{"compound": "NaCuZrTe3(100)", "space_group": "Pnma", "system": "22.1 Å slab", "method": "HISS", "calculated bandgap energy [eV]": 0.76}
{"compound": "Sc4SiTe3", "space_group": "I4/mmm", "method": "DFT (PBEsol)", "formation energy per atom [eV per atom]": -1.09}
{"compound": "Hf2Se", "system": "(0001) film, about 12 Å thick", "method": "r²SCAN+SOC", "workfunction [eV]": 4.19}
{"compound": "SrYSe2F(100)", "space_group": "P4/nmm", "system": "6.1 Å slab", "method": "HSE06 hybrid DFT", "CBM depth below vacuum [eV]": 4.84}
{"compound": "BaAg3Sn(100)", "space_group": "I4mm", "system": "7.4 Å slab", "method": "DFT (PBEsol)", "density of electronic states g(E) within roughly 0.2 eV on either side of the Fermi level [states/eV per atom]": 0.543}
{"compound": "KCrSeTe", "space_group": "R3m", "method": "DFT (PBEsol)", "max. atomic spin moment ms [Bohr magnetons]": 3.033}
{"compound": "Ta10W8CoRu", "space_group": "I4/mmm", "method": "HSE12s", "calculated bandgap energy [eV]": 0.00}
{"compound": "inverse trirutile Cr2WO6(100)", "system": "4.6 Å slab", "method": "r2SCAN meta-GGA", "remark": "not the ground state", "magnetic moment [μ_B/atom]": 0.67}